Computed values

| compound | space group | case | functional | result |
|---|---|---|---|---|
| Al3Ni4W | I4/mmm | uniaxially strained by -1% along [001] | r²SCAN+rVV10 | density of states within about 0.2 eV of the Fermi level 0.479 states/eV per atom; energy relative to the unstrained cell 0.523 meV/atom; uniaxial stress, positive in tension -1.579 GPa |
| Ga3Ag4ZnSr2 | P-4m2 | in the Sr2MgAg4Ga3 lattice | r²SCAN | density of states within about 0.2 eV of the Fermi level 0.510 states/eV per atom |
| RhCo | Pnma | - | HSE06 | density of states within about 0.2 eV of the Fermi level 0.510 states/eV per atom; spin polarisation near the Fermi level -59.21 %; largest spin moment on one atom 2.323 μB |
| SnCoPt | C2/m | in the PtCoGa lattice | TM | density of states within about 0.2 eV of the Fermi level 0.573 states/eV per atom; spin polarisation near the Fermi level -11.48 %; largest spin moment on one atom 1.235 μB |
| Pt2Mg2Si3 | C2/m | in the Mg2Ni2Si3 lattice | PBEsol | density of states within about 0.2 eV of the Fermi level 0.251 states/eV per atom |
| In2RhV5 | P-4m2 | - | r²SCAN-L | density of states within about 0.2 eV of the Fermi level 0.724 states/eV per atom |
| Zr2IrPt3Si4 | P-4m2 | - | HSE03 | density of states within about 0.2 eV of the Fermi level 0.140 states/eV per atom |
| AuNi4La2Si3 | P-4m2 | - | WC | density of states within about 0.2 eV of the Fermi level 0.697 states/eV per atom |
| Sn2Cd3RhLa3 | P-62m | - | revTPSS | density of states within about 0.2 eV of the Fermi level 0.491 states/eV per atom |
| Ta2Pt3 | Cmcm | - | SOGGA | density of states within about 0.2 eV of the Fermi level 0.829 states/eV per atom |
| Pt3Fe2Mn5 | P4/mmm | - | OFR2 | density of states within about 0.2 eV of the Fermi level 0.623 states/eV per atom; spin polarisation near the Fermi level 50.27 %; largest spin moment on one atom 3.763 μB |
| Ni2VSi | P21/m | at p = 20 GPa | WC | density of states within about 0.2 eV of the Fermi level 0.652 states/eV per atom |
| TiSiGe | Amm2 | (010) plane strained biaxially by +1.5% | PBEsol | density of states within about 0.2 eV of the Fermi level 0.280 states/eV per atom; energy relative to the unstrained cell 5.103 meV/atom; mean in-plane stress, positive in tension 3.625 GPa |
| Ni4Mn2NbTa | P4/mmm | uniaxially strained by +1% along [001] | PBEsol | density of states within about 0.2 eV of the Fermi level 0.688 states/eV per atom; spin polarisation near the Fermi level -29.35 %; largest spin moment on one atom 2.086 μB; energy relative to the unstrained cell 0.820 meV/atom; uniaxial stress, positive in tension 2.500 GPa |
| CuNi4Pt3 | I4/mmm | at p = 15 GPa | PBEsol | density of states within about 0.2 eV of the Fermi level 1.622 states/eV per atom; spin polarisation near the Fermi level -26.79 %; largest spin moment on one atom 0.341 μB |
| Sn2S3Te | P3m1 | - | rev-vdW-DF2 | density of states within about 0.2 eV of the Fermi level 0.262 states/eV per atom |